{"compound": "indium tin oxide In4Sn3O12", "space_group": "#2", "method": "the study of doping limits (r²SCAN, against HSE06's band edges)", "n-type Fermi-level pinning position below the conduction band edge [eV]": -0.70, "VBM-referenced Fermi energy at the hole-doping limit [eV]": 2.21}
{"compound": "LiGdHg16Be2Se20", "space_group": "#81", "method": "HSEsol", "total magnetic moment per atom [Bohr magnetons per atom]": 0.2}
{"compound": "KGaSe2", "space_group": "I4/mcm", "system": "(301) surface", "method": "r²SCAN+rVV10", "surface energy [J/m²]": 0.4}
{"compound": "thallium erbium zinc sulfide TlErZnS3", "space_group": "#160", "method": "r²SCAN+rVV10", "average volume per atom [Å³/atom]": 23}
{"compound": "LiAl5Te8", "space_group": "P-42m", "system": "(001) surface", "method": "r²SCAN", "remark": "may be polar", "surface energy [J/m²]": 0.3}
{"compound": "CsCl-type AuZn (111)", "method": "r²SCAN", "surface energy [J/m²]": 0.9}
{"compound": "samarium titanium oxide Sm2Ti3O9", "space_group": "#165", "method": "r²SCAN", "ρ [g/cm3]": 5.81, "E_hull (compound itself excluded from the hull) [meV per atom]": 59}
{"compound": "potassium iridium oxide K6Ir2O9", "space_group": "#14", "method": "r²SCAN", "ρ [g/cm3]": 4.24, "E_hull (compound itself excluded from the hull) [meV per atom]": 5, "crystal binding energy relative to isolated atoms [eV atom⁻¹]": 3.99}
{"compound": "Na3Ga(PO4)2", "space_group": "#2", "method": "r²SCAN", "bulk modulus [GPa]": 53}
{"compound": "LiYbYWO6", "space_group": "#4", "method": "HSE06", "calculated minimum direct band gap [eV]": 1.36}
{"compound": "Ti7O6N2", "space_group": "#225", "method": "r²SCAN", "average volume per atom [Å³/atom]": 10}
{"compound": "Hf2HSe", "space_group": "#129", "method": "r²SCAN+rVV10", "E_f [eV atom⁻¹]": -0.8}